Computed values

AgAl16O24 (space group C2/m) by DFT (r2SCAN) -> net spin moment 0.0 μB per atom
ScOI (space group Pmmn) by hybrid DFT (HSE06) -> theoretical E_g (direct) 3.41 eV, theoretical SOC-corrected band gap 3.08 eV, mass density 4.15 g cm⁻³, E_hull (compound itself excluded from the hull) 16 meV per atom